Calculated properties

When dissolved Ta in MoC (space group P-6m2) (rich limits set by the pure elements or spontaneous vacancies, ignoring other compounds) is calculated with r2SCAN (remark: this method missed its lab check), the equilibrium activation energy for diffusion by the Mo vacancy mechanism, relative to its most stable site (Mo-rich limit) is 8.81 eV and the activation energy for Mo-vacancy-mediated diffusion at equilibrium under C-rich conditions, referenced to the most stable site is 8.38 eV.
When an oxygen–indium divacancy (v_O–v_In) in bixbyite In2O3 (space group Ia-3, cubic) (In site type: 6 × O at mean 2.19 Å, spin polarization 1 μB at q = +2 and 0 μB at q = +1) is calculated with HSE06 (remark: one charge is never the lowest (negative U); a lower electronic state was found; the host also self-traps holes; from an extrapolated curve; such barriers missed their lab check, and real ones can be far lower), the classical hole capture barrier at charge +1 from the configuration coordinate diagram is 0.01 eV.
When an ordered monolayer of the sulfonic acid C18H38O3S (R-SO3H → RSO3* + H*, R = octadecyl, H* on a surface anion) on clean MgO(100) surface (Γ = 4.55 molecules nm⁻², 2/cell) is calculated with BEEF-vdW on rev-vdW-DF2 geometries (remark: not checked against measurements), the reaction energy per molecule relative to the uncoated surface and gas-phase molecules (negative = favorable) is -2.74 eV.
When an unsupported 1.03-nm-thick nanosheet with (0001) faces, made of Pd2Al3 (space group P-3m1, trigonal) (slab of 10 atomic layers cleaved to leave Al 1.02 Å above the underlying Pd plane on each face) is calculated with PBEsol + non-self-consistent spin-orbit coupling on rescaled r²SCAN geometries, the DOS at EF is 0.198 states/(eV atom).
We ran PBEsol on the band of the symmetric C-H stretch of CH3 bonded to C (mixed with the antisymmetric C-H stretch of CH2 bonded to C and N; the higher in wavenumber of 2 such; one mode per cell) at the reacting site before the step (O)2Hf(NEtMe)2* + H2O → (O)2Hf(NEtMe)(OH)* + HNEtMe (earlier: Hf(NEtMe)4 binds at O-H and loses NEtMe as HNEtMe, then the grafted group loses NEtMe as HNEtMe to another O-H) on amorphous SiO2 with 4.1 OH per nm² (1.5 nm² cell) (remark: not checked against measurements; one small patch, and a learned potential made the glass) and found that its IR band intensity per simulation cell (electric field along the surface normal) is 10 km/mol.
We ran r2SCAN on a V_O–2H complex near the HfO2/Ge(001) interface (0.4 Å into amorphous HfO2 from interface 1, the upper Ge(001) face against HfO2) (remark: one site in one model; one charge is only metastable; includes a wider rearrangement of the stack; its rebonding leaves an atom further out short of a bond; the same calculation in HSE06 missed its lab check) and found that its thermodynamic transition level ε(0/-1) relative to the Ge valence band maximum is 1.75 eV, its thermodynamic transition level ε(0/-2) relative to the Ge valence band maximum is 1.08 eV and its thermodynamic transition level ε(-1/-2) relative to the Ge valence band maximum is 0.41 eV.
We ran r²SCAN on r²SCAN+rVV10 geometries on the reaction Ti-O + H2 → Ti-H + H-O of one molecule with one Ti-O bond in SrTiO3 in non-crystalline form (one typical site, d(Ti–O) = 1.74 Å, ∠Ti–O–X = 111°, 127° and 142° to this bond, attacked Ti coordination 5 O, leaving O coordination 1 Ti + 3 Sr) (remark: not checked against measurements; a learned potential made the glass; other bonds change too; the search is unsure in glasses with a metal) and found that its E(pre-reaction complex) − E(empty glass) − E(free molecule) is 0.64 eV.
We ran r²SCAN with HSE06 band edges on a strontium-on-niobium substitution (Sr_Nb) in B-Nb2O5 (remark: a further charge may be stable) and found that its highest thermodynamically stable charge state is 3 e and its lower end of the stable charge-state range is -3 e.